Q: What does r2SCAN with HSE06 band edges give for the O self-interstitial in In2O5Ti in Pnma, orthorhombic (in the growth that favours it most)?
A: The formation energy with Fermi level in mid gap is 2.58 eV.

Task: estimate the r2SCAN result for an As4Cu2ScY(001) slab in P4mm, tetragonal (terminated by Sc over As and, on the other side, terminated by 2 As over Y).
Answer: mean surface energy 1.29 J/m² and mean tensile surface stress averaged over directions 0.2 N/m

Q: What does r2SCAN give for a neutral Sr monovacancy in In2NSr4 in I41/amd, tetragonal (site 8e at 0 0.25 0.13, Sr-rich)?
A: The defect formation energy is 1.86 eV.

Task: estimate the HSE06 result for the complex formed by the N self-interstitial and a C dopant on a Ga site in wurtzite GaN.
Answer: binding energy (positive if they attract) (C_Ga(+1) + N_i(+2) → C_Ga–N_i(+3)) 1.73 eV, binding energy (positive if they attract) (C_Ga(+1) + N_i(+1) → C_Ga–N_i(+2)) 1.50 eV, binding energy (positive if they attract) (C_Ga(+1) + N_i(0) → C_Ga–N_i(+1)) 2.32 eV and binding energy (positive if they attract) (C_Ga(+1) + N_i(-1) → C_Ga–N_i(0)) 3.65 eV

Q: What does r2SCAN with HSE06 band edges give for a Te monovacancy in double perovskite Ba2CaO6Te (in the growth that favours it most) (remark: further charges may be stable)?
A: The formation energy with Fermi level at valence band top (charge +4) is 1.55 eV, the formation energy with Fermi level at valence band top (charge +3) is 1.57 eV, the formation energy with Fermi level at valence band top (charge +2) is 2.77 eV, the formation energy with Fermi level at valence band top (charge +1) is 4.79 eV, the formation energy with Fermi level at valence band top (charge 0) is 6.76 eV and the formation energy with Fermi level at valence band top (charge -1) is 9.17 eV.

Q: What does r2SCAN give for the (110) surface of half-Heusler ScAuSn in F-43m (ending in ScAuSn over ScAuSn, from the bulk band edges)?
A: The ionization energy is 4.31 eV.

Task: estimate the r2SCAN with HSE06 band edges result for a N monovacancy in CuHf2LaN4 in Cmcm, orthorhombic (site 4c at 0 0.44 0.25, in equilibrium with the phases into which the crystal would decompose) (remark: further charges may be stable).
Answer: formation energy with Fermi level at valence band top (charge +3) 1.09 eV, formation energy with Fermi level at valence band top (charge +2) 0.79 eV, formation energy with Fermi level at valence band top (charge +1) 0.54 eV and formation energy with Fermi level at valence band top (charge 0) 1.55 eV

Task: estimate the HSE06 result for the Ge self-interstitial in GeO5Sr3 in P4/ncc, tetragonal.
Answer: transition level above valence band (+4/+2) 1.49 eV, transition level below conduction band (+4/+2) 3.13 eV, transition level above valence band (+2/0) 2.81 eV, transition level below conduction band (+2/0) 1.81 eV, transition level above valence band (0/-1) 3.98 eV and transition level below conduction band (0/-1) 0.64 eV

Task: estimate the HSE06 result for a Bi monovacancy in Ba4Bi2O in I4mm, tetragonal (site 2a at 0 0 0.53).
Answer: transition level above valence band (+2/+1) 0.63 eV, transition level below conduction band (+2/+1) 0.44 eV, transition level above valence band (+1/0) 1.07 eV and transition level below conduction band (+1/0) 0.00 eV

Q: What does r2SCAN give for the complex formed by a Si dopant on a Zn site and a Na dopant on a Zn site in wurtzite OZn in P63mc, hexagonal?
A: The lowest energy found relative to the nearest pair (charge +1, 4.56 Å apart) is 0.39 eV.

Q: What does r2SCAN with HSE06 band edges give for a Li dopant on a Ca site in CaGe2MgO6 in C2/c, monoclinic?
A: The emission width at 300 K (electron capture at charge 0) is 0.72 eV.

Experiment gives Bi2Te3 (R-3m) an ionisation energy of 5.3 eV (photoemission threshold).
Q: What does HSE06 give for a Bi2Te3(001) slab in C2/m, monoclinic (terminated by 2 Te over Bi, from the bulk band edges)?
A: The ionization energy is 5.31 eV.

Q: What does r2SCAN give for a random mixed crystal of Mg0.5Zn0.5SiAs2 in I-42d, tetragonal?
A: The energy of formation is -0.34 eV/atom.

Q: What does r2SCAN with HSE06 band edges give for a N dopant on a S site in BRbS3 in P21/c, monoclinic (site 4e at 0.06 0.7 0.87)?
A: The zero phonon line (electron capture at charge 0) is 2.12 eV, the relaxation energy (electron capture at charge 0) is 0.69 eV, the mean phonon energy (electron capture at charge 0) is 67 meV, the classical barrier to nonradiative capture (electron capture at charge 0) is 0.74 eV, the emission peak if radiative (electron capture at charge 0) is 1.43 eV and the emission width at 300 K (electron capture at charge 0) is 0.55 eV.

Q: What does r2SCAN give for a Hf2S3(001) slab in Cc, monoclinic (terminated by 3 S over 3 Hf, 3 S and Hf and, on the other side, terminated by Hf over 3 S)?
A: The mean surface energy is 0.85 J/m² and the mean tensile surface stress averaged over directions is -1.2 N/m.

Task: estimate the HSE06 result for a S dopant on a F site in B3FMg5O9 in Pnma, orthorhombic (remark: further charges may be stable).
Answer: transition level above valence band (+3/+2) 1.30 eV, transition level below conduction band (+3/+2) 5.96 eV, transition level above valence band (+2/+1) 1.53 eV, transition level below conduction band (+2/+1) 5.74 eV, transition level above valence band (+1/0) 2.54 eV and transition level below conduction band (+1/0) 4.73 eV